[r2SCAN+U] FeV₂O₄ (space group I4₁/a, #88), (101)-oriented surface, terminated by half a layer of V, with Fe beneath: empty surface states below conduction bottom = 0.59 eV, tensile surface stress averaged over directions = -0.2 N/m